Simulation summary

two-component LDA gives Ti5Si3 (pentatitanium trisilicide) in No. 193 a positron lifetime in the perfect crystal of 161 ps.
two-component LDA predicts that GdY2Cd3 in P4/mmm has a positron lifetime in the perfect crystal of 189 ps.